Simulation summary

We ran RPBE on WC (P-6m2) (WC-type structure, under hydrostatic tension) and found that its hydrostatic tensile stress (at 0.8% mean linear strain) is 8.43 GPa, its hydrostatic tensile stress (at 2% mean linear strain) is 19.4 GPa, its hydrostatic tensile stress (at 4% mean linear strain) is 33.8 GPa, its hydrostatic tensile stress (at 6% mean linear strain) is 44.3 GPa, its hydrostatic tensile stress (at 8% mean linear strain) is 51.5 GPa and its hydrostatic tensile stress (at 10% mean linear strain) is 56.3 GPa.
When a Si atom (in SiH; bonded to H, and to 3 Pd of the surface) of the adsorbed product of the step SiH4 → SiH3* + H* on adsorbate-free Pd (111) facet (θ = 0.95 nm⁻²) is calculated with RPBE ΔSCF on r2SCAN+rVV10 geometries (remark: not checked against measurements; the product may have lower forms), the core-level Si 2p3/2 binding-energy shift (relative to Si bonded to 4 H in gaseous SiH4, after adding the adsorbate-free surface's work function) is -2.13 eV.